Simulation summary

Q: What does PBEsol+DMFT at 600 K, paramagnetic give for VNbSrNaO<sub>6</sub> (P2<sub>1</sub>)?
A: The largest instantaneous local magnetic moment along one axis from DMFT is 1.57 μ_B, the maximum persistent local magnetic moment along one axis in the paramagnetic state (DMFT) is 0.96 μ_B and the DMFT spectral gap in the paramagnetic state is 0.4 eV.